First-principles data

Ba3Sn2O7 in I4/mmm by AMSET without the carriers' screening of phonons (r2SCAN's bands fitted to HSE06's, with spin-orbit coupling) → POP share of the total electron scattering rate at 900 K (pure crystal) 98 %, best-to-worst-axis S²σ ratio at 900 K from AMSET, at the electron concentration that maximizes the best-axis S²σ 65.8, maximum n-type power factor along the best axis at 900 K (AMSET) 3.3 μW/(cm K²), electron conductivity σ_n at 900 K (10¹⁹ electrons/cm³, AMSET) 12 S/cm, electron mobility at n = 10¹⁹ cm⁻³ and 900 K (AMSET) 7 cm2/V·s
Mg4HgS5 in R3m, temperature: 300, grain: 20, mass of: S, mass: 79.0 by Boltzmann equation in the hybrid HSE06, with S's mass set to 79 → orientationally averaged lattice thermal conductivity κ_lat with boundary scattering in 20 nm grains and a modified mass for one element (HSE06-BTE, T = 300 K) 2.45 W/mK
CsCuS3 in C2/c by Boltzmann equation in r2SCAN+rVV10 → r2SCAN+vdW average phonon linewidth-to-frequency ratio at 300 K 8.2 %
La2NiZn in Amm2 by r2SCAN meta-GGA → volumetric mass density 6.53 g cm⁻³, energy relative to competing phases 42 meV/atom, atomization energy per atom 3.76 eV per atom, electronic density of states at the Fermi level N(E_F) 0.88 per eV per atom
BeAl2SiN4 in I-42m by a fit to the RPA's screening (on r2SCAN's bands) → screening parameter μ 1.44 Å⁻¹
Sc12MgNi6 in Im-3 by r2SCAN meta-GGA → volumetric mass density 4.08 g cm⁻³, energy relative to competing phases 50 meV/atom, atomization energy per atom 4.38 eV per atom, electronic density of states at the Fermi level N(E_F) 1.23 per eV per atom
BaTaF7 in Pa-3 by r2SCAN0 → volume per atom 13.4 Å³ per atom
Sr2HfO4 in Pbam by r2SCAN meta-GGA → net spin moment 0.00 μ_B/atom